GeSiSe3 in C2/m, monoclinic, electrons
functional: r²SCAN + spin-orbit coupling
remark: The undoped crystal's own electrons and holes change the coefficient by 10 μV/K or more up to 10¹⁸ per cm³ at 900 K, and the second set's often at heavier doping and lower temperature too. Those values hang on the gap, and on giving electrons and holes the same relaxation time. r2SCAN usually makes a gap too narrow. HSE06 gives these bands a gap of 1.55 eV
S (900 K, doping 1e+18 cm⁻³): -568 μV K⁻¹
S (900 K, doping 1e+19 cm⁻³): -384 μV K⁻¹
S (900 K, doping 1e+20 cm⁻³): -202 μV K⁻¹
S (900 K, doping 1e+21 cm⁻³): -100 μV K⁻¹

silver lanthanum molybdate (LaAgMo2O8) in I-4, tetragonal, holes
functional: HSE06 + spin-orbit coupling
remark: The holes are so heavy that they may hop rather than move in bands, which the calculation assumes
S (600 K, doping 1e+18 cm⁻³): 812 μV K⁻¹
S (600 K, doping 1e+19 cm⁻³): 614 μV K⁻¹
S (600 K, doping 1e+20 cm⁻³): 416 μV K⁻¹
S (600 K, doping 1e+21 cm⁻³): 222 μV K⁻¹

AlGa3N4 in Pm, monoclinic
functional: r2SCAN
dimensionless Fröhlich coupling strength for electrons: 0.518
e⁻ polaron binding energy: 50 meV
electron-polaron mass m_pol: 0.25 m0
hole Fröhlich coupling constant: 1.41
binding energy E_pol of a hole polaron: 137 meV
polaron mass for holes: 2.1 m0

potassium lutetium diphosphate (KLuP2O7) in P21/c, monoclinic, at 300 K
functional: r2SCAN
50% quantile of the κ_L-weighted phonon frequency distribution for a 100 nm grain size: 46 cm⁻¹
90% quantile of the κ_L-weighted phonon frequency distribution for a 100 nm grain size: 383 cm⁻¹

TaZrBa2S6 in P21/c, monoclinic
functional: HSE06 + spin-orbit coupling
electrical conductivity per relaxation time σ/τ of the undoped material in its most conductive direction at 300 K: 220 ×10¹⁸ per Ω m s
electrical conductivity per relaxation time σ/τ of the undoped material in its most conductive direction at 600 K: 220 ×10¹⁸ per Ω m s
electrical conductivity per relaxation time σ/τ of the undoped material in its most conductive direction at 900 K: 220 ×10¹⁸ per Ω m s
relaxation-time-normalized conductivity at 300 K (undoped, second-highest principal value): 220 ×10¹⁸ per Ω m s
relaxation-time-normalized conductivity at 600 K (undoped, second-highest principal value): 220 ×10¹⁸ per Ω m s
relaxation-time-normalized conductivity at 900 K (undoped, second-highest principal value): 210 ×10¹⁸ per Ω m s

CdAg2SiTe2Se2 in C2, monoclinic, holes
functional: r²SCAN + spin-orbit coupling
remark: The undoped crystal's own electrons and holes change the coefficient by 10 μV/K or more up to 10¹⁹ per cm³ at 900 K, and the second set's often at heavier doping and lower temperature too. Those values hang on the gap, and on giving electrons and holes the same relaxation time. r2SCAN usually makes a gap too narrow. HSE06 gives these bands a gap of 1.18 eV
maximum S²σ/τ at 300 K: 16 ×10¹⁰ W/(m K² s)
maximum S²σ/τ at 600 K: 37 ×10¹⁰ W/(m K² s)
maximum S²σ/τ at 900 K: 50 ×10¹⁰ W/(m K² s)

VBiBa2O6 in Cmc21, orthorhombic
functional: r2SCAN
first moment of the normalized barium partial phonon density of states: 99 cm⁻¹
first moment of the normalized bismuth partial phonon density of states: 110 cm⁻¹
first moment of the normalized vanadium partial phonon density of states: 415 cm⁻¹
first moment of the normalized oxygen partial phonon density of states: 379 cm⁻¹

hexaindium heptasulfide (In6S7) in P21/m, monoclinic
functional: r2SCAN
lattice vibrational free energy at 50 K: 30 meV/atom
lattice vibrational free energy at 100 K: 25 meV/atom
lattice vibrational free energy at 200 K: 3 meV/atom
lattice vibrational free energy at 298 K: -29 meV/atom
lattice vibrational free energy at 600 K: -171 meV/atom
lattice vibrational free energy at 1000 K: -419 meV/atom

SnGe4O9 in C2
functional: r2SCAN
remark: signs depend on the cell's orientation
linear EO (Pockels) coefficient r32: -1.67 pm/V
linear EO (Pockels) coefficient r52: -0.68 pm/V

BaBe2Si2O7 in Pmn21, holes
functional: r²SCAN + spin-orbit coupling
remark: The holes are so heavy that they may hop rather than move in bands, which the calculation assumes
S (300 K, doping 1e+18 cm⁻³): 758 μV K⁻¹
S (300 K, doping 1e+19 cm⁻³): 560 μV K⁻¹
S (300 K, doping 1e+20 cm⁻³): 362 μV K⁻¹
S (300 K, doping 1e+21 cm⁻³): 169 μV K⁻¹

FeSr2SbO6 in P21/c, monoclinic, at 600 K
functional: r²SCAN+U
third-order anharmonic force in classically sampled thermal configurations as a percent of the harmonic force: 21
percent 4-phonon contribution to τ⁻¹ of heat-carrying phonons: 25
wave-like tunneling share of κ_L in percent: 43

AlNi2Ti2Sb in I-42d, tetragonal, at 300 K
functional: r2SCAN
lattice component of thermal conductivity (κ_l): 13 W m-1 K-1
isotopically pure lattice thermal conductivity: 13 W m-1 K-1
κ_lat (grain size 100 nm): 6.8 W m-1 K-1
lattice contribution to the thermal diffusivity: 5.6 mm²/s
C_V: 2.30 MJ/(m³ K)
heat-capacity-weighted phonon–phonon linewidth in per cent of frequency: 0.48

melonite (nickel ditelluride)
functional: r²SCAN+rVV10
distance between the nearest nickel and tellurium atoms: 2.58 Å

monoclinic YLiO2 in P21/c, monoclinic
functional: r2SCAN
first moment of the normalized lithium partial phonon density of states: 395 cm⁻¹
first moment of the normalized yttrium partial phonon density of states: 201 cm⁻¹
first moment of the normalized oxygen partial phonon density of states: 391 cm⁻¹

GaMg2CuSe4 in I-42m, tetragonal, at 300 K
functional: r2SCAN
50% quantile of the κ_L-weighted phonon frequency distribution for a 100 nm grain size: 47 cm⁻¹
90% quantile of the κ_L-weighted phonon frequency distribution for a 100 nm grain size: 112 cm⁻¹

Ba2RuOF6 in Cc
functional: r2SCAN
energy above the convex hull: 6 meV/atom
cohesive energy of the solid: 5.07 eV per atom
mass per unit volume: 5.41 g/cm3